Calculated properties

Task: estimate the PET-OMat-S (machine-learned potential) result for Zr4CrN5 (R-3m, #166).
Answer: formation energy -1.53 eV/atom

Q: What does r²SCAN give for Ta2SnSe4 (Imm2)?
A: The formation energy is -0.75 eV/atom.

Task: estimate the HSE result for CsBrF6 (R-3m, #166).
Answer: formation energy -1.47 eV/atom

Q: What does BLYP give for SnGe2STe2 (Imm2) (remark: doubtful: it includes the strain energy of another functional's geometry)?
A: The formation energy is -0.17 eV/atom.

Q: What does GGA-PBEsol give for B2AsBi (R3m)?
A: The formation energy is 0.51 eV/atom.

Task: estimate the r²SCAN result for CaTeO3 (P2_1/c, #14) (remark: doubtful: it includes the strain energy of another functional's geometry).
Answer: formation energy -2.13 eV/atom
In experiments on CaTeO3 (phase not stated), the formation enthalpy is -1123 kJ/mol, or -2.328 eV/atom.

Task: estimate the HSE result for PbSnCuSe3 (P2_1/m, #11) (remark: doubtful: it includes the strain energy of another functional's geometry).
Answer: formation energy -0.38 eV/atom

Q: What does SOGGA11 give for YTiTaO6 (P-31c, #163)?
A: The formation energy is -2.87 eV/atom.

Q: What does TM give for CaPb4S5 (I4/m)?
A: The formation energy is -0.93 eV/atom.

Q: What does r²SCAN-L give for MgZrPd2 (I-4m2, #119) (remark: doubtful: it includes the strain energy of another functional's geometry)?
A: The formation energy is -0.59 eV/atom.

Task: estimate the MS-PBEl result for Ga7P2AsSb4 (R3m, #160) (remark: doubtful: it includes the strain energy of another functional's geometry).
Answer: formation energy -0.17 eV/atom

Task: estimate the HSE result for KMnVF6 (P312, #149).
Answer: formation energy -3.17 eV/atom

Q: What does r²SCAN give for Ta3Tl2S6 (R32, #155)?
A: The formation energy is -1.11 eV/atom.

Q: What does r²SCAN give for Ti6Ga2S (Fm-3m, #225)?
A: The formation energy is -0.57 eV/atom.

Task: estimate the GGA-PBEsol result for IrCo2NiGe4 (Pm).
Answer: formation energy -0.32 eV/atom

Task: estimate the LDA result for PbBeZn2Te4 (P3m1).
Answer: formation energy -0.25 eV/atom

Q: What does LDA give for In5As4Sb (R-3m, #166) (remark: doubtful: it includes the strain energy of another functional's geometry)?
A: The formation energy is -0.08 eV/atom.

Q: What does SevenNet-0 (machine-learned potential) give for V4Ru3Co (P4/mmm)?
A: The formation energy is -0.23 eV/atom.

Task: estimate the LDA result for IrAu7 (Fm-3m, #225) (remark: doubtful: it includes the strain energy of another functional's geometry).
Answer: formation energy 0.18 eV/atom

Task: estimate the MACE-MPA-0 (machine-learned potential) result for Cr7Pt (I4/mmm, #139).
Answer: formation energy 0.07 eV/atom

Q: What does WC give for TiNbRu3Al3 (Pmm2, #25) (remark: doubtful: it includes the strain energy of another functional's geometry)?
A: The formation energy is -0.38 eV/atom.

Q: What does PET-OMat-S (machine-learned potential) give for HfMo3C2N2 (C2/m, #12)?
A: The formation energy is -0.45 eV/atom.

Task: estimate the GGA-PBEsol result for MnCo4Ni (P2/m, #10).
Answer: formation energy 0.05 eV/atom

Task: estimate the SevenNet-0 (machine-learned potential) result for Fe5Ni4Si3 (Imm2, #44).
Answer: formation energy -0.33 eV/atom